First-principles data

Formula & Case & Theory & Remark & Result \\
\hline
amorphous In-Ga-Zn oxide (In:Ga:Zn = 4:2:3) & O atom (neighbours Zn at 1.96 Å (which has 4 O), Ga at 2.02 Å (3 O), Zn at 2.06 Å (4 O), In at 2.09 Å (6 O); 3.17 Å from the defect) at an O vacancy holding one H (charge -1; as H on metal; the missing O was bonded to 1 In, 1 Ga and 1 Zn; nearest metals Ga at 1.4 Å, In at 1.8 Å, Zn at 2.2 Å, In at 3.2 Å and Zn at 3.3 Å) & DFT-r2SCAN & such values missed their lab check; a learned potential made the glass; it may ionize in a larger cell; metals trap two of the electrons, and in HSE06 such forms are almost never as stable as charge +1 & C_Q (e²qQ/h) of ¹⁷O 1.94 MHz; EFG asymmetry parameter η 0.73 \\
gas-phase DEA channel GaCl(OH) + e⁻ → GaCl + OH⁻ & - & PBE0-D3(BJ)//ωB97X-D3(BJ) & not checked against measurements & thermochemical reaction threshold ΔE(0 K) 0.46 eV \\